First-principles data

Task: estimate the r²SCAN+rVV10 result for Co1 Cr3 Te8 [C2/m].
Answer: exfoliation energy 27.77 meV/Å²

Q: What does r²SCAN+rVV10 give for NbV2Te6 [C2/m]?
A: The exfoliation energy is 25.13 meV/Å².